When boron diffusion along the (001) Σ5 twist boundary in fcc Rh is calculated with RPBE (remark: the same calculation in r2SCAN missed its lab check; may depend on the cell's width), the interstitial boron energy relative to the most stable boron state there is 0.00 eV.